DFT results

According to OFR2, Co3NiAl2 (Cm) has a density of states within about 0.2 eV of the Fermi level of 0.926 states/eV per atom, a spin polarisation near the Fermi level of -46.71 % and a largest spin moment on one atom of 1.386 μB.
According to PBEsol+U, hexagonal ErZnSn (P63/mmc, No. 194) has a density of states within about 0.2 eV of the Fermi level of 1.379 states/eV per atom, a spin polarisation near the Fermi level of -67.36 % and a largest spin moment on one atom of 2.966 μB.
According to WC, V7Ge (Pm-3) has a density of states within about 0.2 eV of the Fermi level of 0.957 states/eV per atom.
According to r2SCAN+rVV10, tetragonal HfNi4S4 (I-42m, No. 121) ((110)-plane biaxial strain: +1%) has a density of states within about 0.2 eV of the Fermi level of 0.826 states/eV per atom, an energy relative to the unstrained cell of 1.291 meV/atom and a mean in-plane stress, positive in tension of 1.319 GPa.
According to rev-vdW-DF2, monoclinic Al3SbSeS2 (Cm, No. 8) has a density of states within about 0.2 eV of the Fermi level of 0.410 states/eV per atom.
According to r2SCAN+rVV10, Co5Ir (P4/mmm) has a density of states within about 0.2 eV of the Fermi level of 0.852 states/eV per atom, a spin polarisation near the Fermi level of -56.10 % and a largest spin moment on one atom of 1.982 μB.
At the v2-sregTM level, tetragonal VIr4Co3 (I4/mmm, No. 139) (remark: doubtful) shows a density of states within about 0.2 eV of the Fermi level of 0.990 states/eV per atom, a spin polarisation near the Fermi level of -7.09 % and a largest spin moment on one atom of 1.676 μB.
At the GGA-PBEsol level, orthorhombic Ru2Pt3Ag3 (Pmm2, No. 25) shows a density of states within about 0.2 eV of the Fermi level of 1.282 states/eV per atom, a spin polarisation near the Fermi level of -14.09 % and a largest spin moment on one atom of 1.111 μB.
According to GGA-PBEsol, monoclinic PdPt4 (C2/m, No. 12) has a density of states within about 0.2 eV of the Fermi level of 1.832 states/eV per atom.
At the r2SCAN meta-GGA level, Sc4SnSbTe2 (P2/m) shows a density of states within about 0.2 eV of the Fermi level of 0.323 states/eV per atom.
At the rSCAN level, D019 Ti3In (+1% axial strain in the [1-100] direction) shows a density of states within about 0.2 eV of the Fermi level of 0.880 states/eV per atom.
According to HSE06 hybrid DFT, rhombohedral PdAgSn6 (R-3, No. 148) (with the lattice vectors of NiAgSn6) has a density of states within about 0.2 eV of the Fermi level of 0.289 states/eV per atom.
According to r2SCAN meta-GGA, tetragonal Zn8Si (I4/mmm, No. 139) (with the lattice vectors of Cu8Si) (remark: doubtful: the k-mesh, or the interpolation on it, may be too coarse) has a density of states within about 0.2 eV of the Fermi level of 0.231 states/eV per atom.
According to r2SCAN+rVV10, orthorhombic TaPd3 (Pmmn, No. 59) (with the lattice vectors of TaNi3) has a density of states within about 0.2 eV of the Fermi level of 0.391 states/eV per atom.
At the r2SCAN+SOC level, tetragonal Sr2Ir4InGe3 (P-4m2, No. 115) (with the lattice vectors of Ca2Ir4InGe3) shows a density of states within about 0.2 eV of the Fermi level of 0.438 states/eV per atom.
According to MS-PBEl, tetragonal Ba2Pt3CuSn4 (P-4m2, No. 115) has a density of states within about 0.2 eV of the Fermi level of 0.488 states/eV per atom.
According to r2SCAN+D3(BJ), tetragonal Ta5Te2 (I4/mmm, No. 139) has a density of states within about 0.2 eV of the Fermi level of 0.617 states/eV per atom.
At the SCAN+rVV10 level, AgCu2PbSe4 (I-42m) shows a density of states within about 0.2 eV of the Fermi level of 0.518 states/eV per atom.
According to GGA-PBEsol, orthorhombic BaAg2ZnSn (Imm2, No. 44) has a density of states within about 0.2 eV of the Fermi level of 0.374 states/eV per atom, a shear modulus (Hill average) of 18.93 GPa, a Young's modulus (Hill average) of 51.18 GPa, a Poisson's ratio (Hill average) of 0.351, a longitudinal speed of sound in a polycrystal of 3.332 km/s and a transverse speed of sound in a polycrystal of 1.594 km/s.
According to GGA-PBEsol, cubic TiCo5 (F-43m, No. 216) ((001)-plane biaxial strain: +2.25%) (remark: doubtful) has a density of states within about 0.2 eV of the Fermi level of 1.230 states/eV per atom, a spin polarisation near the Fermi level of -68.31 %, a largest spin moment on one atom of 1.673 μB, a magnetocrystalline anisotropy (positive for an easy axis) of -0.047 meV/atom, a magnetocrystalline anisotropy per volume (positive for an easy axis) of -0.652 MJ/m³ and an orbital moment of the most magnetic element of 0.066 μB.
According to GGA-PBEsol, trigonal Ta2W3Mo4 (P-3m1, No. 164) has a density of states within about 0.2 eV of the Fermi level of 0.425 states/eV per atom.
According to HSE06 hybrid DFT, rhombohedral Ta3WSe6 (R3, No. 146) (remark: doubtful: the average over energy may be far from the value at the Fermi level itself, and can even change the other way) has a density of states within about 0.2 eV of the Fermi level of 0.463 states/eV per atom.
At the AM05 level, MoPt3 (Pm-3m) (+1.5% biaxial strain in the (001) plane, other dimensions held) shows a density of states within about 0.2 eV of the Fermi level of 1.152 states/eV per atom, a spin polarisation near the Fermi level of 16.60 %, a largest spin moment on one atom of 1.300 μB, an energy relative to the unstrained cell of 11.36 meV/atom and a mean in-plane stress, positive in tension of 8.300 GPa.
According to optB86b-vdW, PdAg4Zn4 (I4/mmm) has a density of states within about 0.2 eV of the Fermi level of 0.316 states/eV per atom.
At the r2SCAN+rVV10 level, gray As (R-3m) (+4.5% uniaxial strain along [11-20]) (remark: doubtful: the k-mesh, or the interpolation on it, may be too coarse) shows a density of states within about 0.2 eV of the Fermi level of 0.083 states/eV per atom.
At the GGA-PBEsol level, tetragonal CeRu2Sb2 (I4/mmm, No. 139) (remark: doubtful) shows a density of states within about 0.2 eV of the Fermi level of 2.504 states/eV per atom.
According to optB88-vdW, rhombohedral Ba4O3 (R-3m, No. 166) (under an applied pressure of 4 GPa) has a density of states within about 0.2 eV of the Fermi level of 0.338 states/eV per atom.
At the r2SCAN meta-GGA level, Ti2Ni6B (Fm-3m) shows a density of states within about 0.2 eV of the Fermi level of 1.351 states/eV per atom.
At the OFR2 level, Ta7W (Cmmm) (-1% uniaxial strain along [100]) shows a density of states within about 0.2 eV of the Fermi level of 1.204 states/eV per atom.
At the HSE06 hybrid DFT level, orthorhombic Ta3VIr2 (Fmm2, No. 42) (with the lattice vectors of Ta3VCo2) shows a density of states within about 0.2 eV of the Fermi level of 0.424 states/eV per atom.
At the LAK level, tetragonal Cd2SeTe (P4/nmm, No. 129) shows a density of states within about 0.2 eV of the Fermi level of 0.155 states/eV per atom.
According to OFR2, tetragonal Hf5In2Sn (I4/mmm, No. 139) has a density of states within about 0.2 eV of the Fermi level of 0.763 states/eV per atom.